Calculations on BaIr4Bi12 (space group Im-3) with r²SCAN+rVV10 yield a ΔEf of -0.19 eV atom⁻¹.
With DFT-r2SCAN, we obtain for BeZnSi2As4 (space group I-42m) a ΔEf of -0.26 eV atom⁻¹.
Calculations on Co4AlSi3 (space group R3) with DFT-r2SCAN yield a ΔEf of -0.48 eV atom⁻¹.
Calculations on TiWFe2Os2Al2 (space group I-42d) with DFT-r2SCAN yield a ΔEf of -0.39 eV atom⁻¹.